{"compound": "gaseous SiH3Cl", "system": "name: chlorosilane", "method": "binary-encounter-Bethe (BEB) theory on G0W0 levels//ωB97X-D3(BJ)", "remark": "not checked against measurements", "electron energy at the peak of the ionisation cross section [eV]": 64}
{"compound": "gaseous SeCl(SH)", "system": "name: chloro(sulfanyl)selenium", "method": "binary-encounter-Bethe (BEB) theory on G0W0 levels//ωB97X-D3(BJ)", "remark": "not checked against measurements", "electron energy at the peak of the ionisation cross section [eV]": 62}
{"compound": "gaseous SnH2(vinyl)", "system": "name: dihydrido(vinyl)tin", "method": "binary-encounter-Bethe (BEB) theory on G0W0 levels//ωB97X-D3(BJ)", "remark": "not checked against measurements", "electron energy at the peak of the ionisation cross section [eV]": 60}
{"compound": "gaseous SnCl(NH2)2", "system": "name: diamidochlorotin", "method": "binary-encounter-Bethe (BEB) theory on G0W0 levels//ωB97X-D3(BJ)", "remark": "not checked against measurements", "electron energy at the peak of the ionisation cross section [eV]": 67}
{"compound": "gaseous GeH2(vinyl)", "system": "name: dihydrido(vinyl)germanium", "method": "binary-encounter-Bethe (BEB) theory on G0W0 levels//ωB97X-D3(BJ)", "remark": "not checked against measurements", "electron energy at the peak of the ionisation cross section [eV]": 62}
{"compound": "gaseous SnCl3(OH)", "system": "name: trichloro(hydroxo)tin", "method": "binary-encounter-Bethe (BEB) theory on G0W0 levels//ωB97X-D3(BJ)", "remark": "not checked against measurements", "electron energy at the peak of the ionisation cross section [eV]": 72}
{"compound": "gaseous CHF3", "system": "name: trifluoromethane", "method": "binary-encounter-Bethe (BEB) theory on G0W0 levels//ωB97X-D3(BJ)", "remark": "not checked against measurements", "electron energy at the peak of the ionisation cross section [eV]": 118}